First-principles data

Q: What does PBEsol give for Al$_6$RhRu$_5$ [No. 65]?
A: The density of states within about 0.4 eV of the Fermi level is 0.666 states/eV per atom.

Task: estimate the r2SCAN+D3(BJ)-ATM result for C$_6$H$_4$Br$_2$O$_2$S [No. 7] ((001) plane strained biaxially by -2%).
Answer: hole mass (harmonic mean over directions) 4.282 m_e, energy relative to the unstrained cell 0.676 meV/atom and mean in-plane stress, positive in tension -0.417 GPa

Q: What does PBEsol give for Ce2PdIn8 [P4/mmm] (-3% uniaxial strain along [100])?
A: The volume is 23 Å³/atom.

Task: estimate the r2SCAN result for Al$_2$GaLuN$_4$ [No. 65].
Answer: hole mass (harmonic mean over directions) 0.600 m_e

Q: What does BLYP give for Ca$_2$S$_3$Zn [No. 164]?
A: The calculated smallest direct gap is 2.354 eV.

Q: What does GW (G0W0 from r2SCAN) give for Cd$_3$SSe$_2$ [No. 156]?
A: The calculated smallest direct gap is 1.520 eV.

Task: estimate the SevenNet-0 (machine-learned potential) result for Cu$_2$Ru$_3$Ti$_2$W [No. 99].
Answer: shear modulus (Hill average) 39.18 GPa, Young's modulus (Hill average) 110.7 GPa, elastic constant C11 234.4 GPa, elastic constant C12 194.7 GPa, elastic constant C13 202.1 GPa and elastic constant C33 243.2 GPa

Q: What does PBEsol give for O$_6$Pb$_2$SnTi [No. 225] ((001) plane strained biaxially by +0.75%)?
A: The volume is 13 Å³/atom.

Q: What does r2SCAN give for Hf$_5$Zn$_3$ [No. 123] ((001) plane strained biaxially by -1%)?
A: The strain normal to the (001) plane is 1.439 %.

Q: What does TASK give for AlRbS$_2$ [No. 40]?
A: The calculated band gap is 6.0 eV.

Q: What does mBJ give for Al$_2$GeMgN$_4$ [No. 121] (remark: doubtful)?
A: The hole mass (harmonic mean over directions) is 0.922 m_e.

Task: estimate the PBEsol+D3(BJ) result for Cs2BaSrTe2F2 [P4mm] (at 6 GPa).
Answer: calculated smallest direct gap 0.930 eV